HSE06 hybrid DFT run on SrS2 (space group I4/mcm) finished: calculated least direct gap = 3.03 eV
HSE06 hybrid DFT run on orthorhombic CaCr2LaO6 (space group Pmn21) finished: calculated least direct gap = 1.31 eV
HSE06 hybrid DFT run on SrCl2F8 (space group I422) finished: calculated least direct gap = 5.49 eV
HSE06 hybrid DFT run on orthorhombic Mg7N6Si (space group Ibam) finished: calculated least direct gap = 2.97 eV